* LaAl3AmO7 [P2_1, #4]: r2SCAN shifted to the HSE06 gap refractive index in the long-wavelength limit 1.94, ε_inf 3.77, index of refraction n for 589 nm light 2.11, double refraction at long wavelengths 0.057, Δn(589 nm) 0.171, absorption threshold for vertical transitions at α = 1 μm⁻¹ 1.38 eV
* Cs2BaCeF8 [I-4m2]: r2SCAN shifted to the HSE06 gap refractive index in the long-wavelength limit 1.57, ε_inf 2.45, index of refraction n for 589 nm light 1.59, double refraction at long wavelengths 0.001, Δn(589 nm) 0.001, νd 36
* Y2SnAt2 [R-3m, #166]: r2SCAN+rVV10 shifted to the HSE06 gap refractive index in the long-wavelength limit 3.50, ε_inf 12.2, index of refraction n for 589 nm light 2.38, double refraction at long wavelengths 0.783, Δn(589 nm) 1.702, absorption threshold for vertical transitions at α = 1 μm⁻¹ 0.93 eV
* AgF3 [P6122]: r2SCAN shifted to the HSE06 gap refractive index in the long-wavelength limit 2.26, ε_inf 5.09, index of refraction n for 589 nm light 2.84, double refraction at long wavelengths 0.347, Δn(589 nm) 0.713, absorption threshold for vertical transitions at α = 1 μm⁻¹ 2.29 eV
* CsCl5 [C2/m, #12]: r2SCAN+rVV10 shifted to the HSE06 gap refractive index in the long-wavelength limit 2.00, ε_inf 4.02, index of refraction n for 589 nm light 2.13, double refraction at long wavelengths 0.760, Δn(589 nm) 0.960, νd 10
* Ba3SrU2O9 [C2]: r2SCAN+U shifted to the HSE06 gap refractive index in the long-wavelength limit 1.97, ε_inf 3.89, index of refraction n for 589 nm light 2.01, double refraction at long wavelengths 0.020, Δn(589 nm) 0.020, νd 35
* Na3Cm2(BO3)3 [Amm2, #38]: r2SCAN shifted to the HSE06 gap refractive index in the long-wavelength limit 1.76, ε_inf 3.09, index of refraction n for 589 nm light 1.78, double refraction at long wavelengths 0.013, Δn(589 nm) 0.013, νd 52
* YCuO3 [Pnma, #62]: r2SCAN shifted to the HSE06 gap refractive index in the long-wavelength limit 2.73, ε_inf 7.43, index of refraction n for 589 nm light 3.64, double refraction at long wavelengths 0.230, Δn(589 nm) 0.402, absorption threshold for vertical transitions at α = 1 μm⁻¹ 1.85 eV